DFT results

With r2SCAN+rVV10, we obtain for Ga15PbSnSb15(10-10) surface in #160 (remark: perhaps lowered by a distortion) a surface energy of 0.8 J m-2. With DFT-r2SCAN, we obtain for LiTl4F5 in #87 a bulk elastic modulus of 24 GPa.